Simulation summary

formula, symmetry, functional, DOS within ~0.2 eV of E_F [states/eV per atom]
α-AuTi3, Pm-3m, GGA-PBE, 1.651